Calculated properties

Compound  Space group  System  Method  Remark  Result
amorphous SiC:H with a hydrogen content of 42 at.% (simulation cell Si40C44H60)  -  reaction Si-C + HBr → Si-Br + H-C of one molecule with one Si-C bond, 3 typical bonds, averaged  r²SCAN+rVV10  this method missed its lab check on reaction energies; the glass is a bond-switching model; many such bonds gave no path  reaction energy (from the free gas and the empty glass, negative if favourable) 1.31 eV
bimolecular gas-phase insertion step SiHCl + RhCl3 → Rh(SiHCl2)Cl2  -  -  ωB97X-D3(BJ)  a ground state's spin is unsure  Rh-Cl distance (reacting bond in the first reactant) 2.16 Å; Rh-Cl Mayer bond order (reacting bond in the first reactant) 1.09; Hirshfeld charge on the Rh in the first reactant 0.47 e
reaction Ti(N(CH3)2)Cl* → Ti(N(CH3)2)* + Cl* on Si/Ti-terminated Ti5Si3(0001)  -  -  rev-vdW-DF2  this method puts whole depositions too far uphill; the program warned about an electronic state  reaction energy (each species adsorbed separately) -0.39 eV
clean rutile TiO2(110)  -  ordered monolayer of the sulfonic acid C8H18O3S (R-SO3H → RSO3* + H*, R = octyl, H* on a surface anion), 3.49 molecules/nm², 2 per cell  r²SCAN+rVV10 on rev-vdW-DF2 geometries  not checked against measurements; sensitive to the slab's thickness  reaction energy per molecule (from the uncoated surface and the gas, negative if favourable) -2.71 eV
rutile GeO2  P42/mnm  Ga on Ge's site next to a vacancy of O, charge 0, spin 1/2, about Cs symmetry  PBEsol on HSE06 geometries  this charge is never the stable one  net spin on all the Ga atoms 0.07 electrons; net spin on all the Ge atoms 0.45 electrons; net spin on all the O atoms 0.47 electrons
Zr(NMe2)4 adsorbed on amorphous HfO2 with 6.7 F per nm²  -  undissociated, 0.84 molecules/nm²  r²SCAN+rVV10  one small patch, and a learned potential made the glass; the surface is metastable, as it has a lower form  net Bader charge on the adsorbate 0.21 e; vacuum level shift on adsorption -1.39 eV
clean (0001) surface of ruthenium  -  band of the rock of CH3 bonded to N (mixed with the antisymmetric deformation of CH3 bonded to N; the highest in wavenumber of 4 such; 5 modes per cell) at the reacting site after the step Ta(NMe2)5 → Ta(NMe2)4* + NMe2*, lateral cell size 1.0 nm²  r²SCAN+rVV10  not checked against measurements; the product may have lower forms  infrared intensity (per cell, field normal to the surface) 19 km/mol
amorphous SiO2 with a surface OH density of 4.1 nm⁻²  -  band of the symmetric C-H stretch of CH2 bonded to two C (one mode per cell) at the reacting site before the step O-H* + O-Ru(EtCp)* → (O)2Ru* + EtCpH (earlier: Ru(EtCp)(dmpd) binds at O-H and loses dmpd as Hdmpd; dmpd = 2,4-dimethylpentadienyl), lateral cell size 1.5 nm²  PBEsol  such values missed their lab check in r2SCAN+rVV10; one small patch, and a learned potential made the glass  harmonic wavenumber 2923 cm-1
Ge  -  P_Ge-Bi_Ge, most stable geometry for each charge state  HSE06  the pair may not be bound  transition level above valence band (+2/0) 0.25 eV; pressure coefficient of the transition level's height above the valence band (+2/0) -12 meV/GPa; pressure coefficient of the transition level's depth below the conduction band (+2/0) 63 meV/GPa
regular As-As bond with added NH near the interface of Al2O3 on As-terminated In0.5Ga0.5As(001)  -  distance from interface 1 1.2 Å, within In0.5Ga0.5As, upper (001) face ending in As and adjoining Al2O3  HSE06  one site in one model; a lower structure may be missing; includes a wider rearrangement of the stack; this method missed its lab check  transition level above valence band of In0.5Ga0.5As (+1/0) 0.02 eV
Al(C2H5)2Cl* dissociating to Al(C2H5)Cl* + C2H5* on Al/Cu-terminated η2 CuAl(001) in the b < c < a axis convention  -  -  harmonic transition-state theory on RPBE//rev-vdW-DF2  no saddle was found on the path  log10 of the forward rate constant in s⁻¹ (200 °C) 12.7; log10 of the forward rate constant in s⁻¹ (300 °C) 13.0; log10 of the forward rate constant in s⁻¹ (400 °C) 13.1; log10 of the backward rate constant in s⁻¹ (300 °C, per site at unit coverages) 10.0; log10 of the reaction probability per collision from the gas (300 °C) -0.1
free-standing ZrO2 slab (parent phase: non-polar orthorhombic Pbcn, orientation: (100), cation layers: 6)  -  indices defined for lattice constants 5.0, 5.6, 5.2 Å, nothing adsorbed  PBEsol on r²SCAN+rVV10 geometries  not checked against measurements; the Pbcn crystal isn't quite a minimum; it may have no barrier to the lower form; only metastable  magnitude of the difference between its faces' vacuum levels 0.02 eV
Si_2O≡Si• dangling bond with added OH, near the HfSiO4/Si(001) interface  -  depth 0.6 Å in the Si, lower (001) face against HfSiO4, interface 2  r2SCAN  one site in one model; the site was built around H, so may be tight; a lower structure may be missing; not checked against measurements  binding energy (positive if bound) relative to a free OH radical (charge 0 before and after) 4.94 eV; binding energy (positive if bound) relative to a free OH radical (Fermi level at the VBM of Si) 4.85 eV; binding energy (positive if bound) relative to a free OH radical (Fermi level at mid-gap of Si) 4.94 eV; binding energy (positive if bound) relative to a free OH radical (Fermi level at the CBM of Si) 4.94 eV
Au-Al compound AuAl2  Fm-3m, no. 225  Mn_Al defect, chemical potentials bounded by the elemental phases or spontaneous vacancy formation, competing compounds not considered  PBEsol on r²SCAN geometries  not checked against measurements  solution energy (Au-rich, Mn from bulk Mn) 0.71 eV; solution energy (Al-rich, Mn from bulk Mn) 1.39 eV
Ge dangling bond (backed by two Si and one Ge) with added OH near the interface of SiO2 on relaxed Si0.75Ge0.25(001)  -  0.9 Å deep in Si0.75Ge0.25, measured from interface 1  HISS  one site in one model; shallow levels aren't counted; a lower structure may be missing  stable charge across the gap of Si0.75Ge0.25 0.00 e
Cu  Fm-3m, no. 225  atomic P_ads on the (111) face, unreconstructed vicinal (332) surface, close-packed B-type steps (triangular microfacet), terrace width 11.7 Å, one P atom per 7.6 Å of step length  PBEsol  the same calculation in r2SCAN+rVV10 missed its lab check  binding energy to the step (from its best terrace site to its best step site, positive if it gathers at steps) 0.79 eV; change in the step energy per length (on moving the P from the terrace to the step) -105 meV/Å; log10 of the ratio of its best step site's occupancy to its best terrace site's (dilute Boltzmann estimate at 25 °C) 13.4; log10 of the ratio of its best step site's occupancy to its best terrace site's (dilute Boltzmann estimate at 200 °C) 8.5; log10 of the ratio of its best step site's occupancy to its best terrace site's (dilute Boltzmann estimate at 400 °C) 5.9